DFT results

r2SCAN gives the (131) surface of MgZr3PdPt2Al2 [Amm2] (ending in 2 Pt over 2 Zr and, on the other side, ending in PdAl over Zr) an average surface formation energy of 1.63 J/m² and an average of the principal surface stresses (mean of both faces, tension positive) of 1.7 N/m.
r2SCAN gives A15 SnZr3(110) [#223] (outermost layer Sn, subsurface Zr and, on the other side, outermost layer Zr, subsurface Zr and Zr) an average surface formation energy of 1.66 J/m² and an average of the principal surface stresses (mean of both faces, tension positive) of 1.6 N/m.
r2SCAN predicts that the (100) surface of LaRhIn5 [P4/mmm] (ending in 3 In over LaRhIn2 and, on the other side, ending in LaRhIn2 over 3 In) has an average surface formation energy of 0.94 J/m² and an average of the principal surface stresses (mean of both faces, tension positive) of 1.3 N/m.
r²SCAN+rVV10 predicts that the (110) surface of CdSnAsP [I212121] (ending in CdSnAs2 over CdSnP2 and, on the other side, ending in CdSnP2 over CdSnAs2) has an average surface formation energy of 0.75 J/m² and an average of the principal surface stresses (mean of both faces, tension positive) of 0.6 N/m.
r2SCAN predicts that tetragonal MgP4Si2Zn(001) [#82] (outermost layer half a plane of P, subsurface ZnSi and, on the other side, outermost layer half a plane of P, subsurface MgSi) has an average surface formation energy of 1.21 J/m², an offset of occupied surface levels above the VB edge of 0.66 eV, an unoccupied surface-state position below the conduction band edge of 0.43 eV and an average of the principal surface stresses (mean of both faces, tension positive) of 1.4 N/m.
r2SCAN gives monoclinic BiMnO3(110) [#15] (outermost layer Mn, subsurface O and, on the other side, outermost layer O, subsurface Bi, O and O) an average surface formation energy of 0.90 J/m² and an average of the principal surface stresses (mean of both faces, tension positive) of 0.5 N/m.
r2SCAN gives hexagonal Al3Sc(10-10) [#194] (outermost layer half a plane of Al, subsurface Sc and, on the other side, outermost layer half a plane of Al, subsurface Sc2Al2) an average surface formation energy of 1.46 J/m² and an average of the principal surface stresses (mean of both faces, tension positive) of 1.3 N/m.
r2SCAN predicts that rhombohedral Ca3O6W(11-20) [#148] (outermost layer half a plane of O, subsurface Ca, CaO2, 2 O, 2 W, 2 O, CaO2, Ca, 2 O and 2 Ca and, on the other side, outermost layer half a plane of O, subsurface 2 Ca, 2 O and Ca) has an average surface formation energy of 1.01 J/m², an offset of occupied surface levels above the VB edge of 0.43 eV and an average of the principal surface stresses (mean of both faces, tension positive) of 0.3 N/m.
r2SCAN gives tetragonal Ba2O4Ta(101) [#139] (outermost layer O, subsurface Ba and, on the other side, outermost layer Ba, subsurface O) an average surface formation energy of 0.79 J/m² and an average of the principal surface stresses (mean of both faces, tension positive) of 1.8 N/m.
r2SCAN gives the (001) surface of Lu3CuO6 [P-1] (ending in half a plane of O over Cu and, on the other side, ending in half a plane of O over O and Lu) an average surface formation energy of 1.52 J/m² and an average of the principal surface stresses (mean of both faces, tension positive) of -1.0 N/m.
r²SCAN+rVV10 predicts that chalcopyrite As2MgSn(101) [#122] (outermost layer half a plane of As, subsurface Mg, As and Sn) has an average surface formation energy of 0.85 J/m², an unoccupied surface-state position below the conduction band edge of 0.22 eV and an average of the principal surface stresses (mean of both faces, tension positive) of 1.9 N/m.
r2SCAN predicts that tetragonal InRuSc2(100) [#123] (outermost layer 2 Sc, subsurface RuIn and, on the other side, outermost layer RuIn, subsurface 2 Sc) has an average surface formation energy of 1.86 J/m² and an average of the principal surface stresses (mean of both faces, tension positive) of 0.9 N/m.